First-principles data

MgBi2O6 (P42/mnm, tetragonal), hole carriers by HSE06 with spin–orbit coupling => (S²σ/τ)_max at T = 300 K 5.0 ×10¹⁰ W/(m K² s), (S²σ/τ)_max at T = 600 K 13 ×10¹⁰ W/(m K² s), (S²σ/τ)_max at T = 900 K 21 ×10¹⁰ W/(m K² s)